Computed values

MgPtAl5 (space group P4/mmm) | optB88-vdW | mean density of states in a window of roughly ±0.4 eV centred on EF 0.336 states/eV per atom
AgAuPdSn (space group P3m1) | HSE03 | mean density of states in a window of roughly ±0.2 eV centred on EF 0.304 states/eV per atom | average electron speed at the Fermi level 7.746 10⁵ m/s
orthorhombic Cu4NiCo3 (space group Amm2) | PBEsol | mean density of states in a window of roughly ±0.4 eV centred on EF 0.909 states/eV per atom | spin polarization around the Fermi energy -59.91 % | largest on-site spin moment 1.562 Bohr magnetons
CaMgLa2 (space group P4/mmm), (110) surface, 11.3 Å film | HSE06 | work function Φ 2.94 eV
V3Al (space group P4/mmm), (110) surface, 8.6 Å film | HSE06 | computed E_gap 0.00 eV [measured: bulk V3Al (phase not stated): band gap = 0 eV (a metal, no gap)]
tetragonal CdPd (space group P4/mmm), neutral Cd vacancy defect, Pd-rich limit, 32-atom supercell | r2SCAN | formation energy 0.89 eV
tetragonal ZnRu2O6 (space group P4_2/mnm), Ir incorporated on the Ru sublattice, substituted fraction x = 1/8 | rVV10 (remark: doubtful: the average over energy may be far from the value at the Fermi level itself, and can even change the other way) | mean density of states in a window of roughly ±0.4 eV centred on EF 0.587 states/eV per atom
monoclinic AlSBr (space group C2/m), Cd incorporated on the Al sublattice, substituted fraction x = 1/12 | r²SCAN+D3(BJ) | substitutional energy 2.89 eV